Computed values

When Gd₂MoO₁₂Se₃ (#2) (at a temperature of 300 K) is calculated with DFT (r2SCAN), the 50% thermal conductivity accumulation frequency at 100 nm grain size is 53 cm⁻¹ and the 90% thermal conductivity accumulation frequency at 100 nm grain size is 134 cm⁻¹.